Computed values

* an O vacancy near the interface of amorphous HfO2 on monolayer WS2, 5.2 Å into the amorphous HfO2 from interface 1, at a site bonded to 4 Hf: HISS (remark: one site in one model; includes a wider rearrangement of the stack; not converged with the cell's size; a lower structure may be missing; the same calculation in HSE06 missed its lab check) U_eff (q = +1) -1.74 eV
* gas-phase abstraction from HfCl4 by CH3 to form HfCl3 and CH3Cl: r²SCAN-D4//ωB97X-D3(BJ) (remark: the same calculation in ωB97M-V missed its lab check on transition metals' reaction enthalpies; strong spin-orbit coupling is left out) ΔrH(298 K) 162.7 kJ/mol
* amorphous SiO2 with 1.4 free OH per nm², etch step (*O)3SiF + H2O(g) → (*O)2SiF(OH) + *OH (H2O breaking the Si-O back bond), at the Si that starts bonded to F at 1.58, O at 1.62, O at 1.64 and O at 1.66 Å, whose 1.66 Å bond breaks, 1.45 nm² cell: r²SCAN+rVV10 (remark: one patch of a glass that a learned potential made; one site of one small amorphous model; the surface is metastable, as it has a lower form; charges from the smooth valence density) q_Bader(TS) summed over the atoms from the gas -0.05 e, total Bader charge Q of the gas-derived atoms in the adsorbed-product structure -0.11 e
* α-Al2O3 (R-3c), C on O's site next to N on O's site, charge +1, spin 1, about C1 symmetry, nucleus: Al with 5 O at 1.84 to 2.00 Å and 1 C at 2.14 Å, 2.14 Å from the atom with the most spin: DD-PBE0 on HSE06 geometries (remark: the ground state is unsure) Voronoi spin population of the atom 0.078 electrons